First-principles data

formula, symmetry, method, calculated band gap [eV]
CdInPS, R3m, HSE, 1.6
Tl2PBi, I-42d, revTPSS, 0.0